Simulation summary

| Crystal | Space group | System | Method | Result |
|---|---|---|---|---|
| tetragonal Ta2Sb | P4/nmm | - | r²SCAN+rVV10 | exfoliation energy 37.1 meV/Å^2; exfoliation energy E_exf (dispersion term omitted) 12.2 meV/Å^2 |
| monoclinic LaCI | C2/m | - | vdW-DF-cx | exfoliation energy 14.6 meV/Å^2 |
| PtTeS | P3m1 | orbitals: Pt S Te | r²SCAN+D4 | exfoliation energy 31.3 meV/Å^2; Pt s-projected share of the highest occupied states of the isolated monolayer 0.0 %; Pt d-projected weight of the highest occupied states in a free-standing layer 13 %; S s-projected share of the highest occupied states of the isolated monolayer 0.0 %; relative S-p weight at the valence band edge of the isolated layer 61 %; Te s-projected share of the highest occupied states of the isolated monolayer 0.0 % |
| monoclinic MnBrCl | C2/m | - | r²SCAN+rVV10 | exfoliation energy 12.4 meV/Å^2 |
| monoclinic MgSb2Te4 | C2/m | - | r²SCAN+rVV10 | exfoliation energy 24.1 meV/Å^2; exfoliation energy E_exf (dispersion term omitted) 10.0 meV/Å^2 |
| rhombohedral K2Li6Pd | R-3m | - | r²SCAN+rVV10 | exfoliation energy 20.2 meV/Å^2; exfoliation energy E_exf (dispersion term omitted) 16.7 meV/Å^2 |
| CdI2-type HfTe2 | - | - | r²SCAN+D4 | exfoliation energy 14.9 meV/Å^2 |
| orthorhombic ZrTe5 | Cmcm | - | r²SCAN+rVV10 | exfoliation energy 16.5 meV/Å^2; exfoliation energy E_exf (dispersion term omitted) 3.6 meV/Å^2 |
| monoclinic CdI | C2/m | - | r²SCAN+D4 | exfoliation energy 10.8 meV/Å^2 |